Q: What does r²SCAN + spin-orbit coupling give for MoNi4Pt3 [I4/mmm]?
A: The orbital contribution to the Ni magnetic moment with spins oriented along the c axis is 0.022 μ_B and the orbital moment μL of Ni for spins parallel to the a axis is 0.009 μ_B.